Calculated properties

Calculations on the (102) surface of MnCoGa2 in P4/mmm with DFT-r2SCAN yield a surface energy of 1.30 J m-2.
With r2SCAN0, we obtain for yavapaiite-type BaGe(PO4)2 in C2/m a net magnetization of 0.00 μ_B/atom.
Calculations on the (001) surface of Hf4NbN4 in I4/m with DFT-r2SCAN yield a surface energy of 1.75 J m-2.
With DFT-r2SCAN, we obtain for 1T-PtS$_2$ (carriers: electrons, per-atom: 0.05) a r2SCAN superconducting T$_c$ for n-type doping of 0.05 electrons/atom of 4.8 K, a r2SCAN-based critical temperature for superconductivity in anisotropic theory under n-type doping of 0.05 electrons per atom of 4.9 K, a r2SCAN electron-phonon coupling constant λ at a doping of 0.05 electrons per atom of 0.57 and an Allen-Dynes logarithmic average frequency ω$_{ln}$ for n-type doping of 0.05 carriers per atom, calculated with r2SCAN of 23.6 meV.
Calculations on Rb2Te3 in Pnma with derived from AMSET without the carriers' screening of phonons (r2SCAN's bands fitted to HSE06's, with spin-orbit coupling), and from the phonons' Boltzmann equation (r2SCAN+rVV10) yield a ZT_max (p-type, T = 600 K, κ$_{ph}$ scaled from 300 K) of 0.513.
With r2SCAN+rVV10, we obtain for the (130) surface of YSc$_2$Te in Cmcm, #63 an E$_{vac}$ − E$_F$ of 3.33 eV.
When GaAs (F-43m) is measured, the cohesive energy is 651 kJ/mol (298 K, from formation enthalpies). When GaAs (zincblende, F-43m) is measured, the density is 5.32 g/cm³ (300 K). Calculations on SC16 GaAs in Pa-3 with DFT-r2SCAN yield a calculated density of 5.70 g/cm3, an energy above the convex hull of competing phases of 164 meV per atom, an E$_{coh}$ per atom of 3.14 eV/atom and a DOS at the Fermi level of 0.00 per eV per atom.
Calculations on chalcopyrite BeSnAs$_2$ with PBEsol, with HSE06's band energies yield an acoustic phonon contribution to electron resistivity (to the nearest 5%) of 0.00 %, an electron momentum scattering time of 63 fs, an electron mobility μ$_e$ along the most favorable axis, from full electron–phonon matrix elements of 470 cm² V⁻¹ s⁻¹, a magnitude of the Seebeck coefficient at an electron concentration of 10¹⁸ cm⁻³ in that model of 390 μV/K, a HSE06 electron DOS effective mass of 0.68 m_e and an acoustic-phonon contribution to the hole resistivity, to the nearest 5% of 5 %.
Calculations on SrLaBi in I4/mmm, #139 with r2SCAN+rVV10 yield a heat of formation of -0.94 eV/atom.
With anisotropic Eliashberg theory in r2SCAN, we obtain for YZr4N4 in I4/m an anisotropic Eliashberg T$_c$ (r2SCAN, with any spin-orbit correction) of 5.8 K.
With DFT-HSE06, we obtain for Ba2GeAs2 in P21/c a theoretical minimum direct energy gap of 1.17 eV.
Calculations on Hf4PdAg in P4/mmm with DFT-r2SCAN yield a r.m.s. velocity on the Fermi surface of 4.18 10⁵ m/s, an unscreened plasma frequency along a of 4.10 eV, a plasma energy along the b direction of 4.10 eV and an intraband plasma frequency for c-axis polarisation of 2.80 eV.